Calculated properties

According to revPBE+D3, GaAlO3 (R3c) (-3% uniaxial strain along [0001]) (remark: without LO-TO splitting) has a maximum zone-center phonon frequency (no LO-TO splitting) of 737 cm-1. According to DFT (PBEsol), Al₅BN₆ (No. 146) (+1.2% uniaxial strain along [0001]) has an E_strained − E_unstrained of 1.369 meV/atom and a longitudinal stress in uniaxial tension (+) or compression (−) of 3.991 GPa. At the DFT (PBE) level, Ta₃VO₁₀ (No. 6) shows a cell volume per atom of 14 Å³/atom. According to PBE+U, MoCr3O8 (P2/m) (-2.4% uniaxial strain along [001]) has an electronic density of states near the Fermi level (within about 0.4 eV) of 0.220 states/eV per atom, a spin polarisation near the Fermi level of 72.32 % and a maximum atom-resolved spin moment of 2.690 μ_B.